{"compound": "cubic ordered Ba0.75Sr0.25Mg", "space_group": "Im-3m", "method": "PBEsol", "near-Fermi-level density of states (DOS, window half-width ≈ 0.4 eV) [states/eV per atom]": 0.948, "Voigt–Reuss–Hill shear modulus [GPa]": 11.02, "Young's modulus (Voigt–Reuss–Hill average) [GPa]": 27.65, "highest zone-center phonon frequency of the computed cell [cm-1]": 161.0, "mixing energy relative to BaMg and SrMg in the Pmma structure [meV atom⁻¹]": 2.702, "νH": 0.255}
{"compound": "monoclinic Ca2La4Co3Ni", "space_group": "Cm", "method": "r2SCAN", "near-Fermi-level density of states (DOS, window half-width ≈ 0.4 eV) [states/eV per atom]": 1.031, "highest zone-center phonon frequency of the computed cell [cm-1]": 178.2, "mixing energy relative to CaLa2Ni2 and CaLa2Co2 in the Cmmm structure [meV atom⁻¹]": 9.899}